Computed values

| Compound | Symmetry | Case | Functional | Remark | Result |
|---|---|---|---|---|---|
| zinc-blende ZnSe | F-43m | Cl on Se's site next to a vacancy of Zn | HSE06 hybrid DFT | - | binding energy (positive if they attract) (Fermi level at mid-gap) 1.32 eV; binding energy (positive if they attract) (Fermi level at the conduction band's bottom) 1.32 eV; binding energy (positive if they attract) (between neutral defects) 2.81 eV |
| (10-10)-oriented YPdSn surface | P-62m | terminated by half a plane of YPdSn over Sn | r2SCAN meta-GGA | - | work function 3.97 eV |
| Pb6B10O21 | P-1 | substitutional Tl on the Pb site, 2i site at (0.34, 0.14, 0.7), under the growth conditions most favorable for the defect | r2SCAN with HSE06 band edges | - | formation energy with Fermi level in mid gap 0.04 eV |
| C4H5N9Zn | P21/c | self-trapped hole (STH) | r2SCAN+rVV10 | - | trapping energy 1.02 eV; level above valence band 1.82 eV; distortion energy 0.80 eV; hopping barrier 0.34 eV |
| Ge2Te3 | R-3m | - | r2SCAN+rVV10 | - | volume 27.6 Å³ per atom |
| indium fluoride (InF3) | R-3c | (01-15) surface plane, terminated by half a plane of In over F, from the bulk band edges | r2SCAN meta-GGA | - | ionization potential 11.34 eV |
| olivine-type calcium thiosilicate | - | substitutional Li on the Ca site, Wyckoff 4a (0, 0, 0), at the chemical potential limit that most favors the defect | r2SCAN with HSE06 band edges | - | formation energy with Fermi level in mid gap -0.04 eV |
| Ag2AsPSe4 | P1 | (1-10) surface, ending in Se over As, Se and Ag, from the bulk band edges | r2SCAN+rVV10 | - | ionization potential 5.64 eV |
| KScO2 | R-3m | Sc on the K site | r2SCAN with HSE06 band edges | - | transition level above valence band (+2/+1) 4.22 eV; transition level below conduction band (+2/+1) 1.14 eV; transition level above valence band (+1/0) 4.55 eV; transition level below conduction band (+1/0) 0.82 eV; transition level above valence band (0/-1) 4.95 eV; transition level below conduction band (0/-1) 0.41 eV |
| gallium arsenide (GaAs) | - | B(i) diffusion, zinc-blende, 1- charge state | r2SCAN meta-GGA | - | migration barrier (in all three dimensions) 0.90 eV |
| (010)-oriented EuNi5As3 surface | Cmcm | terminated by 2 Ni over Eu | r2SCAN meta-GGA | - | tensile surface stress averaged over directions 0.9 N/m |
| HZO (HfZrO4) | Pc | defect pair of substitutional Ti on the Hf site and substitutional Ga on the Hf site, long-range-ordered alloy | HSE06 hybrid DFT | some electrons of Ga_Hf–Ti_Hf(-4) may be the host's own; the host may rearrange around Ga_Hf–Ti_Hf(-4) | net spin moment (charge -4) 1 μB |
| (011)-oriented CaV4O10 surface | Aem2 | terminated by 5 O over 2 V and, on the other side, terminated by 3 O over 2 O | r2SCAN meta-GGA | - | mean surface energy 0.78 J/m²; mean tensile surface stress averaged over directions 1.2 N/m |
| Bi2S6O21 | P-1 | substitutional Pb on the Bi site, Wyck. 2i, x/a = 0.08, y/b = 0.09, z/c = 0.26 | DD-RSH-CAM | further charges may be stable | transition level above valence band (+1/0) 2.18 eV; transition level below conduction band (+1/0) 6.22 eV; transition level above valence band (0/-1) 2.21 eV; transition level below conduction band (0/-1) 6.19 eV |
| W2Fe5SiB2 | P4/mbm | neutral Si vacancy defect, μ_Si at the Si-rich limit | r2SCAN meta-GGA | - | unrelaxed formation energy 2.81 eV; change of net moment 0.0 μB |
| monoclinic hafnia | P21/c | defect pair of substitutional Sn on the Hf site and substitutional Ba on the Hf site | r2SCAN meta-GGA | some electrons of Ba_Hf–Sn_Hf(-4) may be the host's own; the host may rearrange around Ba_Hf–Sn_Hf(-4) | binding energy (positive if they attract) (Ba_Hf(-2) + Sn_Hf(-2) → Ba_Hf–Sn_Hf(-4)) -0.44 eV |
| tetragonal yttrium phosphate | - | neutral O vacancy defect, μ_O at the O-rich limit | r2SCAN meta-GGA | - | unrelaxed formation energy 5.67 eV; change of net moment 0.0 μB |
| Ba6Rh2P | C2/m | - | r2SCAN+rVV10 | - | energy above hull 31 meV/atom; cohesive energy 3.64 eV/atom; density 5.42 g/cm³ |
| (10-11)-oriented C14 TiMn2 surface | - | terminated by half a plane of Mn over TiMn | r2SCAN meta-GGA | - | surface energy 2.44 J/m² |
| Ta3N5 | Cmcm | C on Ta's site, site 8f at 0 0.13 0.56, in equilibrium with the phases into which the crystal would decompose | r2SCAN with HSE06 band edges | - | formation energy with Fermi level in mid gap 4.83 eV |
| Ba4Nb0.5Ta1.5O9 | P63/m | random solid solution | r2SCAN meta-GGA | - | mean nearest neighbour distances (Nb–O) 2.03 Å; mean nearest neighbour distances (Ta–O) 2.02 Å |
| MgHg4Se5 | I-4m2 | - | r2SCAN+rVV10 | - | energy of formation -0.47 eV per atom |
| (10-1)-oriented MgGe(PO4)2 surface | C2/m | terminated by O over 3 O | r2SCAN meta-GGA | - | surface energy 0.81 J/m² |
| (001)-oriented TaW surface | Imma | terminated by Ta over W | r2SCAN meta-GGA | - | tensile surface stress averaged over directions 3.8 N/m |